{"compound": "isolated ZrO₂(111) slab of 5 cation planes built from the cubic P-43m phase", "system": "HF adsorbed on both faces, 1 per 45 Å² on each", "method": "LDA on r2SCAN+rVV10 geometries", "remark": "not checked against measurements; the film left that phase as it relaxed, and what it became depends on the search; the bare film was held to its symmetry", "adsorption energy per HF relative to the bare film (negative if favorable) [eV]": -2.508}
{"compound": "slab model of the orthorhombic Pca21 Hf₀.₅Zr₀.₅O₂ (001) surface (free-standing, 4 cation layers)", "system": "polar c axis, alternating Hf and Zr planes, 2 H₂O adsorbed on each surface per 26 Å² cell, surfaces labeled by the as-cut polarization", "method": "HSE06 on r2SCAN+rVV10 geometries", "remark": "the same calculation in r2SCAN+rVV10 missed its lab check; the film left that phase as it relaxed, and what it became depends on the search; rough, as the bare film leaves this phase", "adsorption energy per H₂O relative to the bare film (negative if favorable) [eV]": -1.224}
{"compound": "slab model of the orthorhombic Pca21 HfO₂ (001) surface (free-standing, 6 cation layers)", "system": "NH-for-O substitution on both sides, 1 per side per 26 Å² cell, polar c-axis, sides named by the as-cut polarization direction", "method": "r2SCAN+rVV10", "remark": "not checked against measurements; the film left that phase as it relaxed, and what it became depends on the search; rough, as the bare film leaves this phase", "reaction energy relative to the bare film per O replaced by NH, with NH₃ consumed and H₂O released (negative if favorable) [eV]": 1.099}
{"compound": "freestanding (0001)-oriented film of wurtzite GaN (P63mc, 2 cation layers thick)", "system": "cell: 2×2, cell area: 35 Å², adsorbates per cell: 3 × (F⁻ on positive face + H⁺ on negative face)", "method": "HSE06 on r2SCAN+rVV10 geometries", "remark": "not checked against measurements; rough, as the bare film leaves this phase", "HF adsorption energy per pair of charges placed on the faces, relative to the clean slab (negative if exothermic) [eV]": -1.569}